First-principles data

When a (11-20)-oriented CoMn surface in P-6m2, #187 (7.3 Å thick film) is calculated with r²SCAN (remark: doubtful: it includes the strain energy of another functional's geometry), the surface energy per unit area is 3.66 J/m2. When a (0 1 0)-oriented AlRu3 surface in Immm, #71 (8.6 Å thick film) is calculated with optB88-vdW (remark: doubtful: it includes the strain energy of another functional's geometry), the surface energy per unit area is 1.99 J/m2. We ran GGA-PBE on a (0001)-oriented trigonal Te surface in P3_121, #152 (4.0 Å thick film) and found that its surface energy per unit area is 0.40 J/m2. When a (0 1 0)-oriented HfSiTa surface in Ima2, #46 (6.3 Å thick film) is calculated with GGA-PBE (remark: doubtful: it includes the strain energy of another functional's geometry), the surface energy per unit area is 3.03 J/m2. We ran r²SCAN on a (10-10)-oriented NiAs-type CrTe surface (7.0 Å thick film) (remark: doubtful: it includes the strain energy of another functional's geometry) and found that its surface energy per unit area is 0.34 J/m2. When a (11-20)-oriented Al2NbRu4Ti surface in R-3m, #166 (8.6 Å thick film) is calculated with SevenNet-l3i5 (machine-learned potential), the surface energy per unit area is 2.18 J/m2. We ran PET-OMat-S (machine-learned potential) on the (11-20) surface of TiTaC2 in R-3m (9.3 Å film) and found that its surface energy per unit area is 3.30 J/m2. When a (0 1 0)-oriented CGeSi surface in Imm2, #44 (5.1 Å thick film) is calculated with PBE+D3(BJ), the surface energy per unit area is 1.87 J/m2. In experiments on O2Zr (tetragonal, P42/nmc), the mean surface energy is 0.9 J/m² (nanostructure, surface enthalpy, nanocrystalline samples, area from XRD crystallite size, oxide melt solution calorimetry). When a (1 0 0)-oriented t-O2Zr surface (3.6 Å thick film) is calculated with GGA-PBE, the surface energy per unit area is 0.76 J/m2. When the (0001) surface of Li3Bi in P63/mmc (4.2 Å film) is calculated with PBE+D3(BJ), the surface energy per unit area is 0.59 J/m2. When a (1 0 0)-oriented ordered In0.8Al0.2P0.4As0.6 surface in C2, #5 (14.0 Å thick film) is calculated with GGA-PBEsol, the surface energy per unit area is 0.87 J/m2. When a (11-20)-oriented AlBSb2 surface in R3m, #160 (4.0 Å thick film) is calculated with r²SCAN, the surface energy per unit area is 0.46 J/m2. We ran PET-OMat-S (machine-learned potential) on a (11-20)-oriented AlGaN3Sc surface in P3m1, #156 (4.6 Å thick film) and found that its surface energy per unit area is 2.42 J/m2. As measured, the (001) surface of IK (Fm-3m) has a surface energy of 0.139 J/m² ((001) face, extrapolated to 0 K, cleavage or contact angle). We ran GGA-PBEsol on a (0 0 1)-oriented IK surface in Fm-3m, #225 (14.0 Å thick film) and found that its surface energy per unit area is 0.10 J/m2. We ran RPBE on a (1 0 0)-oriented ordered Sn0.5Si0.5O2 surface in Pmn2_1, #31 (6.0 Å thick film) (remark: doubtful: it includes the strain energy of another functional's geometry) and found that its surface energy per unit area is 0.35 J/m2. When a (1 1 0)-oriented Al2CoRu surface in P4/mmm, #123 (10.3 Å thick film) is calculated with MACE-MPA-0 (machine-learned potential), the surface energy per unit area is 2.14 J/m2. When a (1 0 0)-oriented ordered InAs0.2Sb0.8 surface in I-4m2, #119 (9.3 Å thick film) is calculated with GGA-PBE, the surface energy per unit area is 0.35 J/m2. We ran PW91 on a (0 0 1)-oriented AlNi surface in P2_13, #198 (9.3 Å thick film) and found that its surface energy per unit area is 1.72 J/m2. When a (1 1 0)-oriented rutile F2Mg surface (16.4 Å thick film) is calculated with GGA-PBE (remark: doubtful: it includes the strain energy of another functional's geometry), the surface energy per unit area is 0.60 J/m2. We ran PET-OMat-S (machine-learned potential) on a (0 0 1)-oriented N5NbTi4 surface in Immm, #71 (7.6 Å thick film) and found that its surface energy per unit area is 2.53 J/m2. We ran r²SCAN on a (1 0 0)-oriented orthorhombic GeNi surface (13.5 Å thick film) (remark: doubtful: it includes the strain energy of another functional's geometry) and found that its surface energy per unit area is 1.98 J/m2. We ran PET-OMAD-S (machine-learned potential) on a (10-10)-oriented AsB6N3P2 surface in P31m, #157 (4.3 Å thick film) and found that its surface energy per unit area is 0.58 J/m2. Experiment gives Al2O3 (phase not stated) a mean surface energy of 0.905 J/m² (face). When the (010) surface of Al2O3 in Pbcn (4.8 Å film) is calculated with PBE+D3(BJ) (remark: doubtful: it includes the strain energy of another functional's geometry), the surface energy per unit area is 2.28 J/m2. When a (1 0 0)-oriented ordered ReSi0.5Ge0.5 surface in P2_1, #4 (14.6 Å thick film) is calculated with GGA-PBEsol (remark: doubtful: it includes the strain energy of another functional's geometry), the surface energy per unit area is 2.19 J/m2. We ran GGA-PBEsol on a (11-20)-oriented BrI2Na3 surface in P-6m2, #187 (4.3 Å thick film) and found that its surface energy per unit area is 0.14 J/m2. We ran LDA on a (11-20)-oriented ordered K0.5Na0.5I surface in R-3m, #166 (9.4 Å thick film) and found that its surface energy per unit area is 0.30 J/m2. We ran LDA on the (11-20) surface of PbFCl in P63/mmc (4.3 Å film) (remark: doubtful: it includes the strain energy of another functional's geometry) and found that its surface energy per unit area is 0.43 J/m2. We ran GGA-PBEsol on the (10-10) surface of GaNbC2 in P63mc (14.9 Å film) (remark: doubtful: it includes the strain energy of another functional's geometry) and found that its surface energy per unit area is 1.82 J/m2. We ran GGA-PBE on a (1 0 0)-oriented O4TiW surface in I-4m2, #119 (7.9 Å thick film) and found that its surface energy per unit area is 0.80 J/m2. We ran revPBE+D3 on a (1 1 0)-oriented cubic SZn surface (3.8 Å thick film) (remark: doubtful: it includes the strain energy of another functional's geometry) and found that its surface energy per unit area is 0.60 J/m2. When a (1 0 0)-oriented CaCo2P2 surface in I4/mmm, #139 (3.8 Å thick film) is calculated with r²SCAN (remark: doubtful: it includes the strain energy of another functional's geometry), the surface energy per unit area is 1.56 J/m2. When the (001) surface of LaNiSi2 in Cmcm (6.2 Å film) is calculated with MACE-MPA-0 (machine-learned potential), the surface energy per unit area is 1.24 J/m2.